DFT results

[r2SCAN on PBEsol geometries] HfN (Fm-3m), randomly placed O atoms on N sites, 5.8 per 100 lattice sites, or 12% of the N sites: estimated relative weight of Hf states in the Fermi-level PDOS = 83 %, estimated relative weight of N states in the Fermi-level PDOS = 15 %, estimated relative weight of O states in the Fermi-level PDOS = 2 %